Calculated properties

At the r²SCAN + SOC level, electron carriers in barium yttrium niobate [Fm-3m] shows an absolute Seebeck coefficient S(T = 600 K) at doping level N = 1e+18 cm⁻³ of -739 uV/K, an absolute Seebeck coefficient S(T = 600 K) at doping level N = 1e+19 cm⁻³ of -541 uV/K, an absolute Seebeck coefficient S(T = 600 K) at doping level N = 1e+20 cm⁻³ of -343 uV/K and an absolute Seebeck coefficient S(T = 600 K) at doping level N = 1e+21 cm⁻³ of -148 uV/K.
According to r²SCAN + SOC, holes in RbCd(CO3)F [P-6c2] (remark: The holes are so heavy that they may hop rather than move in bands, which the calculation assumes) has an absolute Seebeck coefficient S(T = 600 K) at doping level N = 1e+18 cm⁻³ of 884 uV/K, an absolute Seebeck coefficient S(T = 600 K) at doping level N = 1e+19 cm⁻³ of 685 uV/K, an absolute Seebeck coefficient S(T = 600 K) at doping level N = 1e+20 cm⁻³ of 486 uV/K and an absolute Seebeck coefficient S(T = 600 K) at doping level N = 1e+21 cm⁻³ of 286 uV/K.
According to HSE06 + SOC, valence-band holes in zirconium disulphide [P63mc] has an absolute Seebeck coefficient S(T = 600 K) at doping level N = 1e+18 cm⁻³ of 657 uV/K, an absolute Seebeck coefficient S(T = 600 K) at doping level N = 1e+19 cm⁻³ of 459 uV/K, an absolute Seebeck coefficient S(T = 600 K) at doping level N = 1e+20 cm⁻³ of 262 uV/K and an absolute Seebeck coefficient S(T = 600 K) at doping level N = 1e+21 cm⁻³ of 100 uV/K.
At the HSE06 + SOC level, valence-band holes in yttrium orthotantalate [P21/c] shows an absolute Seebeck coefficient S(T = 600 K) at doping level N = 1e+18 cm⁻³ of 819 uV/K, an absolute Seebeck coefficient S(T = 600 K) at doping level N = 1e+19 cm⁻³ of 621 uV/K, an absolute Seebeck coefficient S(T = 600 K) at doping level N = 1e+20 cm⁻³ of 424 uV/K and an absolute Seebeck coefficient S(T = 600 K) at doping level N = 1e+21 cm⁻³ of 234 uV/K.
At the r²SCAN + SOC level, electrons in AgIr(SO4)2 [C2/m] shows an absolute Seebeck coefficient S(T = 600 K) at doping level N = 1e+18 cm⁻³ of -787 uV/K, an absolute Seebeck coefficient S(T = 600 K) at doping level N = 1e+19 cm⁻³ of -588 uV/K, an absolute Seebeck coefficient S(T = 600 K) at doping level N = 1e+20 cm⁻³ of -390 uV/K and an absolute Seebeck coefficient S(T = 600 K) at doping level N = 1e+21 cm⁻³ of -189 uV/K.
At the r²SCAN + SOC level, electron carriers in Ca4ZnO5 [I4] shows an absolute Seebeck coefficient S(T = 600 K) at doping level N = 1e+18 cm⁻³ of -478 uV/K, an absolute Seebeck coefficient S(T = 600 K) at doping level N = 1e+19 cm⁻³ of -284 uV/K and an absolute Seebeck coefficient S(T = 600 K) at doping level N = 1e+20 cm⁻³ of -115 uV/K.
At the r²SCAN + SOC level, valence-band holes in Rb3(CO3)F [R-3c] (remark: The holes are so heavy that they may hop rather than move in bands, which the calculation assumes) shows an absolute Seebeck coefficient S(T = 600 K) at doping level N = 1e+18 cm⁻³ of 769 uV/K, an absolute Seebeck coefficient S(T = 600 K) at doping level N = 1e+19 cm⁻³ of 571 uV/K, an absolute Seebeck coefficient S(T = 600 K) at doping level N = 1e+20 cm⁻³ of 372 uV/K and an absolute Seebeck coefficient S(T = 600 K) at doping level N = 1e+21 cm⁻³ of 170 uV/K.
At the HSE06 + SOC level, electron carriers in SbN2F5 [Immm] shows an absolute Seebeck coefficient S(T = 600 K) at doping level N = 1e+18 cm⁻³ of -626 uV/K, an absolute Seebeck coefficient S(T = 600 K) at doping level N = 1e+19 cm⁻³ of -428 uV/K, an absolute Seebeck coefficient S(T = 600 K) at doping level N = 1e+20 cm⁻³ of -237 uV/K and an absolute Seebeck coefficient S(T = 600 K) at doping level N = 1e+21 cm⁻³ of -88 uV/K.
According to HSE06 + SOC, valence-band holes in Sr2CaO3 [P-3m1] has an absolute Seebeck coefficient S(T = 600 K) at doping level N = 1e+18 cm⁻³ of 786 uV/K, an absolute Seebeck coefficient S(T = 600 K) at doping level N = 1e+19 cm⁻³ of 588 uV/K, an absolute Seebeck coefficient S(T = 600 K) at doping level N = 1e+20 cm⁻³ of 392 uV/K and an absolute Seebeck coefficient S(T = 600 K) at doping level N = 1e+21 cm⁻³ of 213 uV/K.
According to HSE06 + SOC, electrons in PtSe4 [P21/c] has an absolute Seebeck coefficient S(T = 600 K) at doping level N = 1e+18 cm⁻³ of -14 uV/K, an absolute Seebeck coefficient S(T = 600 K) at doping level N = 1e+19 cm⁻³ of -18 uV/K, an absolute Seebeck coefficient S(T = 600 K) at doping level N = 1e+20 cm⁻³ of -47 uV/K and an absolute Seebeck coefficient S(T = 600 K) at doping level N = 1e+21 cm⁻³ of -69 uV/K.
According to r²SCAN + SOC, valence-band holes in Sr2Zn3O5 [Immm] (remark: The undoped crystal's own electrons and holes change the coefficient by 10 μV/K or more up to 10¹⁸ per cm³ at 900 K, and the second set's often at heavier doping and lower temperature too. Those values hang on the gap, and on giving electrons and holes the same relaxation time. r2SCAN usually makes a gap too narrow. HSE06 gives these bands a gap of 2.01 eV) has an absolute Seebeck coefficient S(T = 600 K) at doping level N = 1e+18 cm⁻³ of 696 uV/K, an absolute Seebeck coefficient S(T = 600 K) at doping level N = 1e+19 cm⁻³ of 498 uV/K, an absolute Seebeck coefficient S(T = 600 K) at doping level N = 1e+20 cm⁻³ of 300 uV/K and an absolute Seebeck coefficient S(T = 600 K) at doping level N = 1e+21 cm⁻³ of 108 uV/K.
According to r²SCAN + SOC, electrons in BiMgVO5 [P21/c] (remark: The electrons are so heavy that they may hop rather than move in bands, which the calculation assumes) has an absolute Seebeck coefficient S(T = 600 K) at doping level N = 1e+18 cm⁻³ of -771 uV/K, an absolute Seebeck coefficient S(T = 600 K) at doping level N = 1e+19 cm⁻³ of -573 uV/K, an absolute Seebeck coefficient S(T = 600 K) at doping level N = 1e+20 cm⁻³ of -374 uV/K and an absolute Seebeck coefficient S(T = 600 K) at doping level N = 1e+21 cm⁻³ of -174 uV/K.
According to r²SCAN + SOC, holes in Mg2V2O7 [C2/c] (remark: The holes are so heavy that they may hop rather than move in bands, which the calculation assumes) has an absolute Seebeck coefficient S(T = 600 K) at doping level N = 1e+18 cm⁻³ of 813 uV/K, an absolute Seebeck coefficient S(T = 600 K) at doping level N = 1e+19 cm⁻³ of 614 uV/K, an absolute Seebeck coefficient S(T = 600 K) at doping level N = 1e+20 cm⁻³ of 416 uV/K and an absolute Seebeck coefficient S(T = 600 K) at doping level N = 1e+21 cm⁻³ of 221 uV/K.
At the r²SCAN + SOC level, electron carriers in Cu2HgSiTe3Se [Cm] (remark: The undoped crystal's own electrons and holes change the coefficient by 10 μV/K or more up to 10¹⁸ per cm³ at 300 K, up to 10¹⁹ at 600 K and up to 10¹⁹ at 900 K, and the second set's often at heavier doping and lower temperature too. Those values hang on the gap, and on giving electrons and holes the same relaxation time. r2SCAN usually makes a gap too narrow. HSE06 gives these bands a gap of 0.59 eV) shows an absolute Seebeck coefficient S(T = 600 K) at doping level N = 1e+18 cm⁻³ of -77 uV/K, an absolute Seebeck coefficient S(T = 600 K) at doping level N = 1e+19 cm⁻³ of -143 uV/K and an absolute Seebeck coefficient S(T = 600 K) at doping level N = 1e+20 cm⁻³ of -84 uV/K.
At the r²SCAN + SOC level, electron carriers in Zn3Al2Se6 [R3] shows an absolute Seebeck coefficient S(T = 600 K) at doping level N = 1e+18 cm⁻³ of -362 uV/K, an absolute Seebeck coefficient S(T = 600 K) at doping level N = 1e+19 cm⁻³ of -177 uV/K and an absolute Seebeck coefficient S(T = 600 K) at doping level N = 1e+20 cm⁻³ of -58 uV/K.
According to r²SCAN + SOC, electrons in TeSe2O6 [P21/c] has an absolute Seebeck coefficient S(T = 600 K) at doping level N = 1e+18 cm⁻³ of -553 uV/K, an absolute Seebeck coefficient S(T = 600 K) at doping level N = 1e+19 cm⁻³ of -359 uV/K, an absolute Seebeck coefficient S(T = 600 K) at doping level N = 1e+20 cm⁻³ of -194 uV/K and an absolute Seebeck coefficient S(T = 600 K) at doping level N = 1e+21 cm⁻³ of -94 uV/K.
At the HSE06 + SOC level, valence-band holes in CsLi(NH2)2 [P6222] (remark: The holes are so heavy that they may hop rather than move in bands, which the calculation assumes) shows an absolute Seebeck coefficient S(T = 600 K) at doping level N = 1e+18 cm⁻³ of 790 uV/K, an absolute Seebeck coefficient S(T = 600 K) at doping level N = 1e+19 cm⁻³ of 591 uV/K, an absolute Seebeck coefficient S(T = 600 K) at doping level N = 1e+20 cm⁻³ of 392 uV/K and an absolute Seebeck coefficient S(T = 600 K) at doping level N = 1e+21 cm⁻³ of 187 uV/K.
According to HSE06 + SOC, electron carriers in Mg2Ta2O7 [P-1] has an absolute Seebeck coefficient S(T = 600 K) at doping level N = 1e+18 cm⁻³ of -715 uV/K, an absolute Seebeck coefficient S(T = 600 K) at doping level N = 1e+19 cm⁻³ of -518 uV/K, an absolute Seebeck coefficient S(T = 600 K) at doping level N = 1e+20 cm⁻³ of -324 uV/K and an absolute Seebeck coefficient S(T = 600 K) at doping level N = 1e+21 cm⁻³ of -152 uV/K.
According to r²SCAN + SOC, electron carriers in terbium titanate [Fd-3m] has an absolute Seebeck coefficient S(T = 600 K) at doping level N = 1e+18 cm⁻³ of -729 uV/K, an absolute Seebeck coefficient S(T = 600 K) at doping level N = 1e+19 cm⁻³ of -532 uV/K, an absolute Seebeck coefficient S(T = 600 K) at doping level N = 1e+20 cm⁻³ of -340 uV/K and an absolute Seebeck coefficient S(T = 600 K) at doping level N = 1e+21 cm⁻³ of -185 uV/K.
According to r²SCAN + SOC, electron carriers in tetragonal strontium acetylide [I4/mmm] has an absolute Seebeck coefficient S(T = 600 K) at doping level N = 1e+18 cm⁻³ of -567 uV/K, an absolute Seebeck coefficient S(T = 600 K) at doping level N = 1e+19 cm⁻³ of -370 uV/K, an absolute Seebeck coefficient S(T = 600 K) at doping level N = 1e+20 cm⁻³ of -183 uV/K and an absolute Seebeck coefficient S(T = 600 K) at doping level N = 1e+21 cm⁻³ of -54 uV/K.
According to r²SCAN + SOC, electron carriers in lithium monophosphide [P21/c] (remark: The undoped crystal's own electrons and holes change the coefficient by 10 μV/K or more up to 10¹⁸ per cm³ at 900 K, and the second set's often at heavier doping and lower temperature too. Those values hang on the gap, and on giving electrons and holes the same relaxation time. r2SCAN usually makes a gap too narrow. HSE06 gives these bands a gap of 1.49 eV) has an absolute Seebeck coefficient S(T = 600 K) at doping level N = 1e+18 cm⁻³ of -546 uV/K, an absolute Seebeck coefficient S(T = 600 K) at doping level N = 1e+19 cm⁻³ of -352 uV/K, an absolute Seebeck coefficient S(T = 600 K) at doping level N = 1e+20 cm⁻³ of -183 uV/K and an absolute Seebeck coefficient S(T = 600 K) at doping level N = 1e+21 cm⁻³ of -93 uV/K.
At the r²SCAN + SOC level, valence-band holes in Ba2SiP2 [P21/c] (remark: The undoped crystal's own electrons and holes change the coefficient by 10 μV/K or more up to 10¹⁸ per cm³ at 600 K and up to 10¹⁹ at 900 K, and the second set's often at heavier doping and lower temperature too. Those values, of which some even have their sign reversed, hang on the gap, and on giving electrons and holes the same relaxation time. r2SCAN usually makes a gap too narrow. HSE06 gives these bands a gap of 0.80 eV) shows an absolute Seebeck coefficient S(T = 600 K) at doping level N = 1e+18 cm⁻³ of 406 uV/K, an absolute Seebeck coefficient S(T = 600 K) at doping level N = 1e+19 cm⁻³ of 369 uV/K, an absolute Seebeck coefficient S(T = 600 K) at doping level N = 1e+20 cm⁻³ of 192 uV/K and an absolute Seebeck coefficient S(T = 600 K) at doping level N = 1e+21 cm⁻³ of 81 uV/K.
At the HSE06 + SOC level, electrons in NaLiSe [Pnma] shows an absolute Seebeck coefficient S(T = 600 K) at doping level N = 1e+18 cm⁻³ of -404 uV/K, an absolute Seebeck coefficient S(T = 600 K) at doping level N = 1e+19 cm⁻³ of -214 uV/K and an absolute Seebeck coefficient S(T = 600 K) at doping level N = 1e+20 cm⁻³ of -71 uV/K.
At the HSE06 + SOC level, electrons in YBr3 [R-3] shows an absolute Seebeck coefficient S(T = 600 K) at doping level N = 1e+18 cm⁻³ of -776 uV/K, an absolute Seebeck coefficient S(T = 600 K) at doping level N = 1e+19 cm⁻³ of -578 uV/K, an absolute Seebeck coefficient S(T = 600 K) at doping level N = 1e+20 cm⁻³ of -380 uV/K and an absolute Seebeck coefficient S(T = 600 K) at doping level N = 1e+21 cm⁻³ of -182 uV/K.
At the HSE06 + SOC level, valence-band holes in CaBi2SnO6 [R3] (remark: The holes are so heavy that they may hop rather than move in bands, which the calculation assumes) shows an absolute Seebeck coefficient S(T = 600 K) at doping level N = 1e+18 cm⁻³ of 826 uV/K, an absolute Seebeck coefficient S(T = 600 K) at doping level N = 1e+19 cm⁻³ of 628 uV/K, an absolute Seebeck coefficient S(T = 600 K) at doping level N = 1e+20 cm⁻³ of 429 uV/K and an absolute Seebeck coefficient S(T = 600 K) at doping level N = 1e+21 cm⁻³ of 228 uV/K.
At the r²SCAN + SOC level, valence-band holes in YSc3(BO3)4 [P-1] shows an absolute Seebeck coefficient S(T = 600 K) at doping level N = 1e+18 cm⁻³ of 807 uV/K, an absolute Seebeck coefficient S(T = 600 K) at doping level N = 1e+19 cm⁻³ of 609 uV/K, an absolute Seebeck coefficient S(T = 600 K) at doping level N = 1e+20 cm⁻³ of 411 uV/K and an absolute Seebeck coefficient S(T = 600 K) at doping level N = 1e+21 cm⁻³ of 217 uV/K.
At the r²SCAN + SOC level, valence-band holes in Ba2SnSbP [P21/m] (remark: The undoped crystal's own electrons and holes change the coefficient by 10 μV/K or more up to 10¹⁹ per cm³ at 300 K, up to 10²⁰ at 600 K and up to 10²⁰ at 900 K, and the second set's often at heavier doping and lower temperature too. Those values, of which some even have their sign reversed, hang on the gap, and on giving electrons and holes the same relaxation time. r2SCAN usually makes a gap too narrow. HSE06 gives these bands a gap of 0.23 eV) shows an absolute Seebeck coefficient S(T = 600 K) at doping level N = 1e+18 cm⁻³ of -81 uV/K, an absolute Seebeck coefficient S(T = 600 K) at doping level N = 1e+19 cm⁻³ of -35 uV/K, an absolute Seebeck coefficient S(T = 600 K) at doping level N = 1e+20 cm⁻³ of 165 uV/K and an absolute Seebeck coefficient S(T = 600 K) at doping level N = 1e+21 cm⁻³ of 33 uV/K.
At the HSE06 + SOC level, holes in ZnAl2Se3S [P1] shows an absolute Seebeck coefficient S(T = 600 K) at doping level N = 1e+18 cm⁻³ of 735 uV/K, an absolute Seebeck coefficient S(T = 600 K) at doping level N = 1e+19 cm⁻³ of 537 uV/K, an absolute Seebeck coefficient S(T = 600 K) at doping level N = 1e+20 cm⁻³ of 342 uV/K and an absolute Seebeck coefficient S(T = 600 K) at doping level N = 1e+21 cm⁻³ of 161 uV/K.
According to HSE06 + SOC, electron carriers in chalcopyrite GaAlN2 has an absolute Seebeck coefficient S(T = 600 K) at doping level N = 1e+18 cm⁻³ of -416 uV/K, an absolute Seebeck coefficient S(T = 600 K) at doping level N = 1e+19 cm⁻³ of -226 uV/K and an absolute Seebeck coefficient S(T = 600 K) at doping level N = 1e+20 cm⁻³ of -96 uV/K.
According to HSE06 + SOC, valence-band holes in BaAg2GeTe3S [P1] has an absolute Seebeck coefficient S(T = 600 K) at doping level N = 1e+18 cm⁻³ of 496 uV/K, an absolute Seebeck coefficient S(T = 600 K) at doping level N = 1e+19 cm⁻³ of 304 uV/K, an absolute Seebeck coefficient S(T = 600 K) at doping level N = 1e+20 cm⁻³ of 130 uV/K and an absolute Seebeck coefficient S(T = 600 K) at doping level N = 1e+21 cm⁻³ of 47 uV/K.
According to r²SCAN + SOC, electron carriers in SrCaHf2O6 [Imm2] has an absolute Seebeck coefficient S(T = 600 K) at doping level N = 1e+18 cm⁻³ of -557 uV/K, an absolute Seebeck coefficient S(T = 600 K) at doping level N = 1e+19 cm⁻³ of -360 uV/K, an absolute Seebeck coefficient S(T = 600 K) at doping level N = 1e+20 cm⁻³ of -176 uV/K and an absolute Seebeck coefficient S(T = 600 K) at doping level N = 1e+21 cm⁻³ of -72 uV/K.
According to HSE06 + SOC, electron carriers in MgCdSeS [P3m1] has an absolute Seebeck coefficient S(T = 600 K) at doping level N = 1e+18 cm⁻³ of -370 uV/K, an absolute Seebeck coefficient S(T = 600 K) at doping level N = 1e+19 cm⁻³ of -184 uV/K and an absolute Seebeck coefficient S(T = 600 K) at doping level N = 1e+20 cm⁻³ of -57 uV/K.